{"formula": "AlAs (F-43m) with C on 6.25% of the As sites (1.4×10²¹ cm⁻³)", "case": "periodic array of neutral dopants, at the undoped r2SCAN lattice, no spin-orbit coupling", "xc": "HSE06 on r2SCAN geometries", "remark": "not checked against measurements", "number of free holes contributed by each dopant atom": 1, "calculated host bandgap before doping [eV]": 2.085}
{"formula": "InP (F-43m) with 6.25% of the In atoms replaced by Ca (1.2×10²¹ cm⁻³)", "case": "periodically repeated neutral impurity, at the pure host's r2SCAN+rVV10 lattice constants, SOC not included", "xc": "HSE06 on r2SCAN geometries", "remark": "not checked against measurements", "number of free holes contributed by each dopant atom": 1, "calculated host bandgap before doping [eV]": 1.389}
{"formula": "ZnSe (F-43m) with 6.25% of the Se atoms replaced by As (1.4×10²¹ cm⁻³)", "case": "neutral dopants on a regular lattice, r2SCAN cell of the dopant-free crystal, SOC off", "xc": "HSE06 on r2SCAN geometries", "remark": "not checked against measurements", "number of free holes contributed by each dopant atom": 1, "calculated host bandgap before doping [eV]": 2.377}
{"formula": "P-4m2 GaAlAs₂ with 3.4×10²⁰ Cd atoms/cm³ occupying 3.12% of the Al positions", "case": "ordered alloy, periodically repeated neutral dopants, lattice constants fixed at the undoped r2SCAN values, no SOC", "xc": "LAK on r2SCAN geometries", "remark": "not checked against measurements", "number of free holes contributed by each dopant atom": 1}
{"formula": "BP (F-43m) with Si on 1.56% of the P sites (6.7×10²⁰ cm⁻³)", "case": "periodic array of neutral dopants, at the undoped r2SCAN lattice, no spin-orbit coupling", "xc": "LAK on r2SCAN geometries", "remark": "not checked against measurements", "number of free holes contributed by each dopant atom": 1}
{"formula": "F-43m GaP host with magnesium incorporated at 3.12% of the gallium lattice positions (7.7×10²⁰ cm⁻³)", "case": "neutral dopants on a regular lattice, r2SCAN cell of the dopant-free crystal, SOC off", "xc": "LAK on r2SCAN geometries", "remark": "not checked against measurements", "number of free holes contributed by each dopant atom": 1}